DFT results

* a shorted capacitor of polar (Pca21) Hf0.5Zr0.5O2 (001) between W(110) electrodes, 8 cation planes thick, ordered alloy, bcc W strained to fit the film, abrupt single-domain model, polarization counted from cubic fluorite, with Hf in place of all the outermost cations at its top interface, at the bottom electrode: TASK on r²SCAN+rVV10 geometries (remark: the same calculation in r2SCAN+rVV10 missed its lab check; includes any change in the interface's bonding) ΔΦB for electrons (P away from electrode − P toward electrode) -0.56 eV
* HfB2 (#191), Ta diffusion via vacancies, Hf-substitutional, in a pair with V_Hf, rich limits at Δμi = 0 or zero vacancy formation energy, whichever is reached first, without other compounds: RPBE on r²SCAN geometries (remark: the same calculation in r2SCAN missed its lab check; may not be converged with the cell's size; diffusion in real samples may be far faster) Q with thermal equilibrium vacancies (Hf-rich limit) 11.02 eV, Q with thermal equilibrium vacancies (B-rich limit) 8.09 eV
* F-43m AlP host with selenium incorporated at 3.12% of the phosphorus lattice positions (7.6×10²⁰ cm⁻³), periodically doped with neutral impurities, r2SCAN cell parameters from before doping, excluding SOC: r²SCAN (remark: not checked against measurements) doped-to-undoped band velocity ratio at the Fermi surface, corrected for supercell band folding 1.01, Fermi-surface spectral weight of the unfolded band 92 %, Se band character at EF 2.8 %, contribution of the replaced host atom to the band at the Fermi surface before doping 1.5 %
* Mo2C (#60), Sn_i: RPBE on r²SCAN geometries (remark: not checked against measurements) dissolution energy of Sn, referenced to bulk Sn 7.55 eV
* freestanding (110)-oriented rutile SnO2 (P42/mnm) film 4 cation layers thick, 2×1 lateral supercell (A = 43 Å²), top and bottom surfaces each carrying 4 HF: PBEsol on r²SCAN+rVV10 geometries (remark: not checked against measurements) surface energy σ (mean of both faces, relative to the crystal and free HF at 0 K) -0.74 J/m^2, excess energy over bulk rutile (space group P42/mnm) and isolated HF at 0 K -249.0 meV per cation, energy of adsorption on the initially bare film, per HF (negative when energetically favoured) -1.260 eV
* reaction SiCH2CHCH2* → CH2CHCH2* + Si* on Ni/Si-terminated NiSi(010) (axes b < a < c): rev-vdW-DF2 (remark: this method missed its lab check; the barrier may be too low, as DFT didn't follow the whole path) activation barrier relative to the adsorbed reactant 0.62 eV
* 4H-SiC (P63mc), Ga on Si's site next to S on C's site, 4H polytype, charge +1, on the Si site with 4 C at 1.89 to 1.90 Å and the C site with 4 Si at 1.89 Å: r²SCAN mean Bader charge per atom for 3 C atoms lying 2.4 Å from the defect center -2.52 e, mean Bader charge per atom for 2 Si atoms lying 2.7 Å from the defect center 2.76 e, QTAIM charge of a single Si atom 2.8 Å away from the defect centre 2.77 e, mean Bader charge per atom for 4 C atoms lying 3.3 Å from the defect center -2.76 e, mean Bader charge per atom for 2 Si atoms lying 3.6 Å from the defect center 2.79 e, mean Bader charge per atom for 2 Si atoms lying 3.8 Å from the defect center 2.77 e
* wurtzite Al0.75Sc0.25N with Ca on 2.08% of the cation sites and Si on 2.08% of the cation sites, stress-free, one quasi-random Al34Sc12SiCaN48 cell: HSE06 on r²SCAN+rVV10 geometries (remark: this method missed its lab check) calculated Eg (counting any defect levels) 4.71 eV
* vitreous TiSi2O6, one Ar atom, at one cell's bottleneck, in a ring of 3 Ti, 3 Si and 6 O atoms, centred 2.11 Å from the nearest atom of the undisturbed glass, closest contact Ar to O 2.64 Å: PBE0-D3(BJ) on r²SCAN+rVV10 geometries (remark: not checked against measurements; a learned potential made the glass) activation energy for permeation, from the gas phase to the top of the easiest path through the glass 1.61 eV, diffusion activation energy ED (maximum along the most favourable pathway through the glass, measured from the most stable site) 1.86 eV
* ordered Hf0.5Zr0.5O2 (#7), La_Zr, net magnetization 2 μB (q = +1), 1 μB (q = 0): HISS (remark: the same atoms are lower as another defect; the host also self-traps holes; such barriers missed their lab check, and real ones can be far lower) classical thermal barrier for hole capture from the 1D configuration-coordinate model, starting charge state 0 0.02 eV, Marcus barrier for hole capture in charge state 0 0.03 eV
* TiSi2(C54)(001), rearranged from the bare surface, at 7.7 adsorbed I per nm², 1.57 nm² supercell: r²SCAN+rVV10 (remark: a rebuilt layer, which a real surface needn't reach) mean net atomic charge (Bader) before modification, surface Ti that gains 1 added I neighbours 1.23 e, mean Bader charge of surface Ti bonded to 1 added I, after modification 1.33 e, mean bond distance ⟨r⟩ before surface treatment for the surviving backbonds to Si and Ti of a surface Ti atom to which the treatment attaches 1 I 2.632 angstrom, mean bond distance ⟨r⟩ after surface treatment for the surviving backbonds to Si and Ti of a surface Ti atom with 1 newly attached I 2.720 angstrom
* monoclinic ZrO2 (#14), nearest-neighbor Si_Zr–Ca_Zr pair, charge -2, C1 symmetry, local vibrational mode: the 2nd highest of 3: r²SCAN mode kinetic energy fraction on O at 1.66 Å from the defect's Si 0.46, KE(defect Si)/KE(mode) 0.25, mode kinetic energy fraction on O at 1.67 Å from the defect's Si 0.20
* isolated Mn adatom on Cu(100) under 3% biaxial compressive strain: transition-state theory on r²SCAN+rVV10 (remark: not checked against measurements) surface-diffusion hop rate per path, lowest-barrier direction, 25 °C 960000 s⁻¹, surface-diffusion hop rate per path, lowest-barrier direction, 100 °C 2e+07 s⁻¹, surface-diffusion hop rate per path, lowest-barrier direction, 250 °C 6.1e+08 s⁻¹, surface-diffusion hop rate per path, lowest-barrier direction, 400 °C 4.1e+09 s⁻¹
* HfO2 (#29), nearest-neighbor V_O–Zr_Hf pair, charge -1, spin 1/2, on the O site with 4 Hf at a mean 2.18 Å, about C1 symmetry, nucleus: Zr with 6 O at 2.10 to 2.42 Å, part of the defect and with the most spin: HSE06 (remark: hardly checked against measurements for such a metal; much of the isotropic part may be the PAW potential's error; the isotropic part is numerically unsure by about 3 MHz; the electron may be partly the host's own; the orbital term is left out, and may be large; the isotropic part lacks core polarization) smallest-magnitude principal value of the ⁹¹Zr hyperfine tensor 27.8 MHz, intermediate-magnitude principal value of the ⁹¹Zr hyperfine tensor 43.1 MHz, A(⁹¹Zr) principal value (largest in magnitude) 66.1 MHz
* aqueous wet-etch step in which two HF together break the Si-O bond of the SiO2 model Si(OSiH3)(OH)2-OH, explicit solvation by 3 extra waters, 1 molar etchant in preassociated form, associative channel: ωB97M-V/C-PCM//B3LYP-D4 (remark: this method missed its lab check) Gibbs energy ΔG at 25 °C of transition state 3 (silicon–oxygen bond cleavage accompanied by hydrogen transfer) referenced to infinitely separated reactants 30.3 kJ/mol, G(product complex) − G(separated reactants) at 25 °C -0.1 kJ/mol
* SiH2Cl2* dissociation to SiHCl2* + H* on the (100) face of Ni-terminated δ-Ni2Si, axes chosen so that b < a < c, carrying 5.7 Cl per nm², supercell area of 1.05 nm²: optB88-vdW//rev-vdW-DF2 (remark: the same calculation in rev-vdW-DF2 missed its lab check on clean surfaces' barriers; the layer rearranges into a higher form than its reference, and a lower one may exist) activation barrier relative to the adsorbed reactant 0.34 eV, transition-state energy relative to the separately adsorbed products 0.50 eV
* reaction IrO(Cp)* → Ir(Cp)* + O* on Ir(100): harmonic transition-state theory on r²SCAN+rVV10//rev-vdW-DF2 (remark: the same calculation in rev-vdW-DF2 missed its lab check on barriers) log10 kb (s⁻¹ per site, unit coverages) at 300 °C 3.9
* aniline adsorbed on α-cristobalite SiO2(101) with 4.9 Cl per nm², adsorbed as the whole molecule, 0.61 per square nanometre: r²SCAN+rVV10 minimum nonbonded H(ads)···Cl(surf) distance 2.62 angstrom
* β-Si3N4(0001) surface with 6.0 NH2/nm² and 6.0 NH/nm², reaction Si-N-H* + Ti(NMe2)4 → Si-N-Ti(NMe2)3* + HNMe2 (next cycle's ligand exchange; following N-H* + SiCl4 → N-SiCl3* + HCl and then N-SiCl3* + NH3 → N-SiCl2(NH2)* + HCl and then N-SiCl2(NH2)* + NH3 → N-SiCl(NH2)2* + HCl and then N-SiCl(NH2)2* + NH3 → N-Si(NH2)3* + HCl; the grafted Si is bonded to one NH of the surface), cell area 1.50 nm²: HSE06-D3(BJ)//r²SCAN+rVV10 with a ωB97M-V cluster correction (remark: r2SCAN+rVV10 missed its lab check on barriers) forward barrier from the adsorbed state 0.80 eV, energy of the transition state with respect to the infinitely separated reactants 0.05 eV, ΔE‡_rev (adsorbed products → TS) 0.42 eV
* NH3-mediated aqueous Si–O bond hydrolysis in the Si(NH2)3-OSiH3 cluster model of SiO_xN_y, associative pathway, 3 additional explicit waters, etchant concentration 1 mol/L: PBE0-D3(BJ)/SMD//B3LYP-D4 (remark: this method missed its lab check; in ωB97M-V/SMD it lies below a neighboring minimum, so is no barrier from that side) ΔG‡(TS2, H transfer) measured from the separated reactants at 25 °C 34.1 kJ/mol
* bixbyite In2O3 (Ia-3), Mo on In's site next to N on O's site, in its lowest form at each charge: HSE06 (remark: the supercell may bias an open shell's anisotropy; not checked against measurements) ΔE_form at ε_vol = -1.5% (hydrostatic), q = +1, EF at VBM -62 meV, ΔE_form at ε_vol = +1.5% (hydrostatic), q = +1, EF at VBM 59 meV, strain-induced change in formation energy of the defect in charge state +1 with the Fermi level at the valence band maximum, most favourable orientation, (001) biaxial strain of -2% -77 meV, strain-induced change in formation energy of the defect in charge state +1 with the Fermi level at the valence band maximum, most favourable orientation, (001) biaxial strain of +2% 64 meV, change in defect formation energy at -1% strain under uniaxial stress along [110] for charge state +1, most favorable orientation, Fermi level at the VBM -20 meV, change in defect formation energy at +1% strain under uniaxial stress along [110] for charge state +1, most favorable orientation, Fermi level at the VBM 2 meV
* β-Ga2O3 (C2/m), interstitial P, charge +5, no free-carrier scattering, averaged over directions: r²SCAN + T-matrix and Boltzmann transport (remark: this method missed its lab check on dopants that give free carriers; the defect's scattering is probably a little low; rough, as a distortion around the defect is nearly unstable) lattice thermal conductivity at 300 K for a defect concentration of 1 × 10¹⁷ cm⁻³ 18.6 W/m·K, lattice thermal conductivity at 300 K for a defect concentration of 1 × 10¹⁸ cm⁻³ 18.1 W/m·K, 300 K lattice thermal conductivity at a defect density of 1E19 cm-3 15.4 W/m·K, lattice thermal conductivity at 300 K for a defect concentration of 1 × 10²⁰ cm⁻³ 8.44 W/m·K, phonon thermal conductivity at 300 K and a defect density of 1 × 10²¹ cm⁻³ 3.18 W/m·K
* AlI4 at Al-terminated ZrAl3(110) (D0₂₃ phase): r²SCAN+rVV10//rev-vdW-DF2 (remark: the same calculation in rev-vdW-DF2 missed its lab check; some starts fell apart, so it may be short-lived) formation energy referenced to solid Al and gas-phase HI and H2 -6.17 eV
* vacancy-compensated Ca-doped Pca2₁ Hf0.5Zr0.5O2, Ca on 6.25% of cation sites and vacancies on 3.12% of O sites, in-plane cell vectors of the polar phase's (111) plane scaled by 0% biaxial strain, own orientation of lowest energy, one special quasi-random Hf15Zr15Ca2O62 cell: r²SCAN (remark: not checked against measurements) shortest cell edge in the pseudocubic setting 5.059 angstrom, intermediate pseudocubic lattice parameter 5.122 angstrom, longest pseudocubic lattice constant 5.267 angstrom
* elementary step CH3C(CH2)N* + * → CH2C(CH2)N* + H* on NiAl(100) with Al termination: RPBE//rev-vdW-DF2 (remark: not checked against measurements) ΔE_rxn (species adsorbed separately) -0.79 eV
* a single Mg adatom on Mo(110), unreacted with the surface: RPBE (remark: the same calculation in r2SCAN+rVV10 missed its lab check) E_bind vs. free atom (> 0 if bound) 1.69 eV
* gaseous W(CO)5, name: pentacarbonyltungsten: PBE0-D3(BJ)//ωB97X-D3(BJ) adiabatic EA 2.26 eV
* MgZnO2 (Pmc21), Sb on Mg's site, an ordered alloy: r²SCAN with HSE06 band edges (remark: an unsure finite-size correction; the host's gap may be too narrow) (+/3+) charge transition level above the VBM 1.75 eV, (+/3+) charge transition level below the CBM 2.12 eV
* breaking of the Si-O bond in a cluster model of SiO2, Si(OSiH3)F2-OSiH3, on reaction with F⁻ in the aqueous phase, associative pathway, 2 additional explicit waters, etchant concentration 1 mol/L: ωB97M-V/C-PCM//B3LYP-D4 (remark: this method missed its lab check) Gibbs energy change ΔG for forming the prereaction complex from the separated reactants at 25 °C 31.2 kJ/mol, free energy of intermediate 1 (adduct) at 25 °C with respect to the separated reactants -26.4 kJ/mol, ΔG_TS2 relative to the free reactants (Si-O bond forming, T = 25 °C) -1.4 kJ/mol, ΔG of the second intermediate vs. separated reactants (adduct, 25 °C) -3.0 kJ/mol, Gibbs free energy of TS3 (2 H transfers) relative to the separated reactants at 25 °C 35.8 kJ/mol, Gibbs free energy change for forming the third intermediate (adduct) from the isolated reactants at 25 °C 17.8 kJ/mol
* In-Ga-Zn oxide (amorphous, 2:1:3 metal atomic ratio), Zn atom (neighbours O at 1.98, 2.16, 2.17, 2.25 and 2.37 Å; H at 1.74 Å; nearest metal Zn at 2.48 Å; 1.74 Å from the defect) at an O vacancy holding one H (charge +1; as H on metal; the missing O was bonded to 1 In, 1 Ga and 2 Zn; nearest metals Zn at 1.8 Å, Zn at 1.9 Å, In at 2.2 Å, Ga at 2.3 Å and Zn at 3.4 Å): HSE06 ΔSCF on r²SCAN geometries (remark: not checked against measurements; a learned potential made the glass; without the cell's charged background, about 0.2 eV higher per unit of positive charge) zinc 2p core-level binding energy minus its mean value in the film without defects 0.13 eV
* vitreous Si2N2O, reaction Si-N + HCl → Si-Cl + H-N of one molecule with one Si-N bond, for one 1.72 Å bond between the attacked Si (bound to 1 O, 3 N) and the leaving N (bound to 3 Si, at 87° and 122° to the bond), selected for a low-energy transition state: transition-state theory on r²SCAN+rVV10 (remark: not checked against measurements; a learned potential made the glass; may be several orders of magnitude too high; the highest of 2 saddles; the attacked bond doesn't fully break; no tunnelling or back reaction) log₁₀ of the elementary-step rate constant in s⁻¹ once the molecule has reached the bond, at 25 °C 12.0, log10 per-bond rate (s⁻¹, equilibrated with 1 bar of gas, 25 °C) -0.9
* InGaZnO4 (amorphous, low density, 5.53 g/cm³), O atom (neighbours Ga at 1.83 Å (which has 4 O), Ga at 1.83 Å (2 O), Zn at 2.00 Å (4 O); 2.89 Å from the defect) at an O vacancy holding one H (charge 0; as H on metal; the missing O was bonded to 1 Ga and 2 Zn; nearest metals Zn at 1.6 Å, Zn at 1.8 Å, Ga at 2.2 Å, Zn at 3.3 Å and Ga at 3.3 Å): r²SCAN (remark: a learned potential made the glass; this form is never the stable one in HSE06) local s spin magnetization inside the PAW sphere 0.005 electrons, p-orbital spin population in the atom's PAW sphere 0.071 electrons